formula	case	functional	remark	ETS relative to the separated reactants [eV]	activation energy Ea referenced to the adsorbed state [eV]
amorphous SiO2 with 4.1 OH per nm²	reaction [C2H5O]* + MoO2Cl2 → Cl* + [C2H5O]MoO2Cl at a full inhibitor layer of ethanol (bound by EtOH + OH* → C2H5O* + H2O; 3.4 per nm²), 1.45 nm² cell	rev-vdW-DF2//r2SCAN+rVV10	not checked against measurements; an unconfirmed saddle; one patch of a glass that a learned potential made; the slab has a lower form	0.67	1.13